First-principles data

According to HSE06 with r2SCAN's spin-orbit shift, a SiH/Bi2Te3 heterobilayer has a calculated band gap Eg of SiH of 2.91 eV.